DFT results

Formula	Space group	Case	Theory	Remark	Result
Mg2TiSiO6	R3	-	PBE	-	ρ_calc 3.755 g/cm3; mean NN distance 1.871 angstrom; unit-cell parameter a 4.962 angstrom; cell length c 13.72 angstrom; mean bond length between the Ti site and its 6 nearest neighbours 1.981 angstrom
tetragonal Pb3ZrSn2O9	P4mm	in the Pb3ZrTi2O9 lattice	HSE06	-	computed smallest valence-to-conduction band gap at the same k-point 3.992 eV
tetragonal Pt2ZnAg	P4/mmm	biaxially strained by -1% in the (001) plane	MACE-MPA-0 (machine-learned potential)	without LO-TO splitting	highest optical phonon frequency at Γ 179 cm⁻¹
C15 NbCo2	Fd-3m	biaxially strained by -0.75% in the (110) plane	PBE	-	ρ_calc 9.320 g/cm3; mean NN distance 2.494 angstrom; shortest bond length from Nb to its first coordination sphere 2.760 angstrom; longest center-to-vertex distance in the Nb coordination polyhedron 2.907 angstrom; lattice strain Δd/d0 of the (110) planes 0.583 %